silicon-rich hydrogenated amorphous silicon nitride (SiN:H) with 13% H (modelled as Si52N56H16), one He atom, at one cell's bottleneck, in a ring of 5 Si and 5 N atoms, centred 1.08 Å from the nearest atom of the undisturbed glass, closest contact He to H 1.72 Å, at the transition state; r2SCAN+rVV10 (remark: the glass is a bond-switching model); Bader charge of He: -0.06 e; largest displacement of an atom of the glass: 0.66 Å; strain energy of the glass: 0.52 eV
IrSi (Pnma), interstitial He diffusion, on the way He takes a site of Si and pushes that atom out, at the highest saddle for diffusion in three dimensions, He next to 2 Si and 4 Ir, host Si displaced off the lattice sites; r²SCAN; Bader charge of He: -0.10 e; Bader volume of He: 4.3 Å³
amorphous phase of GeSe₂, one He atom, at one cell's lowest site, centred 3.69 Å from the nearest atom of the undisturbed glass, closest contact He to Se 3.70 Å, at rest; r2SCAN+rVV10 (remark: a learned potential made the glass); Bader charge of He: -0.01 e; largest displacement of an atom of the glass: 0.02 Å; strain energy of the glass: 0.00 eV